When ScNi$_4$As$_2$ (P4$_2$/mnm, #136) is calculated with DFT (r2SCAN), the high-energy cut-off of the phonon spectrum is 39 meV.